Computed values

[vdW-DF2] Li2HgSiSSe3 (P1), P1 order with 67% unlike pairs (remark: doubtful: it includes the strain energy of another functional's geometry): total energy with respect to the Cm configuration with 67% unlike-atom pairs = 10.97 meV per atom
[vdW-DF-C09] MgAg2SiTeSe3 (P1) (remark: doubtful: it includes the strain energy of another functional's geometry): total energy with respect to the Cm configuration with 67% unlike-atom pairs = -14.78 meV per atom
[PBEsol+D3(BJ)] CdIn2SnAs3P (Cc) (remark: doubtful: it includes the strain energy of another functional's geometry): total energy with respect to the Cm configuration with 67% unlike-atom pairs = 12.47 meV per atom
[PBEsol] Ag2CdSiSTe3 (P1), P1 order with 50% unlike pairs: total energy with respect to the Cm configuration with 67% unlike-atom pairs = 3.973 meV per atom
[LDA] TaNb2Se6H3 (Cm), Cm order with 33% unlike pairs (remark: doubtful: it includes the strain energy of another functional's geometry): total energy with respect to the Cm configuration with 67% unlike-atom pairs = 0.525 meV per atom
[LDA] Cs3PSeS2 (Cc) (remark: doubtful: it includes the strain energy of another functional's geometry): total energy with respect to the Cm configuration with 67% unlike-atom pairs = -1.037 meV per atom
[MS-B86bl] Ag2CdSnSTe3 (Cc) (remark: doubtful: it includes the strain energy of another functional's geometry): total energy with respect to the Cm configuration with 67% unlike-atom pairs = 1.077 meV per atom
[BLYP] Cu2CdGeSeS3 (Cm), Cm order with 50% unlike pairs (remark: doubtful: it includes the strain energy of another functional's geometry): total energy with respect to the Cm configuration with 67% unlike-atom pairs = 19.58 meV per atom
[HSE06] CdZn2HgSe3Te (Cm), Cm order with 50% unlike pairs: total energy with respect to the Cm configuration with 67% unlike-atom pairs = 6.410 meV per atom
[PET-OMat-S (machine-learned potential)] FeNb2S6 (Cm), Cm order with 56% unlike pairs (remark: doubtful: it includes the strain energy of another functional's geometry): total energy with respect to the Cm configuration with 67% unlike-atom pairs = 13.98 meV per atom
[r²SCAN] Cu2ZnSiSSe3 (P1): total energy with respect to the Cm configuration with 67% unlike-atom pairs = -5.849 meV per atom
[PBEsol+D3(BJ)] Li2HgSiS3Se (P1) (remark: doubtful: it includes the strain energy of another functional's geometry): total energy with respect to the Cm configuration with 67% unlike-atom pairs = 4.019 meV per atom
[PBEsol] CuHg2GaSe3S (Cm), Cm order with 50% unlike pairs: total energy with respect to the Cm configuration with 67% unlike-atom pairs = -6.286 meV per atom
[PBEsol+U] MgCu2SiSSe3 (Cm), Cm order with 50% unlike pairs (remark: doubtful: it includes the strain energy of another functional's geometry): total energy with respect to the Cm configuration with 67% unlike-atom pairs = 21.25 meV per atom
[LDA] Cd3AlGa2Bi3Te3 (Cc) (remark: doubtful: it includes the strain energy of another functional's geometry): total energy with respect to the Cm configuration with 67% unlike-atom pairs = -0.179 meV per atom
[r²SCAN] Fe3Co6Ni2Pd4 (Cm), Cm order with 33% unlike pairs (remark: doubtful: it includes the strain energy of another functional's geometry): total energy with respect to the Cm configuration with 67% unlike-atom pairs = 11.50 meV per atom
[B3LYP] Cu2CdSnS3Se (P1) (remark: doubtful: it includes the strain energy of another functional's geometry): total energy with respect to the Cm configuration with 67% unlike-atom pairs = 6.696 meV per atom
[PBEsol] MgHgZn2TeSe3 (Cm), Cm order with 50% unlike pairs: total energy with respect to the Cm configuration with 67% unlike-atom pairs = -6.001 meV per atom